{"compound": "Cd1 In2 P4 Sn1", "space_group": "I-4", "method": "r2SCAN+rVV10", "enthalpy of formation [eV per atom]": -0.2}
{"compound": "chalcopyrite BeSiP2", "method": "r²SCAN", "enthalpy of formation [eV per atom]": -0.5}